First-principles data

Crystal & Space group & Case & Method & DOS near EF (about ±0.4 eV) [states/eV per atom] \\
\hline
Co2AlSi2 & P-3m1 & substitutional arsenic on the cobalt site, 8.33% As & r²SCAN & 0.259 \\
Y3As2Bi & P-3m1 & neutral antisite bismuth on the arsenic sublattice, 24-atom cell & HSE & 0.131 \\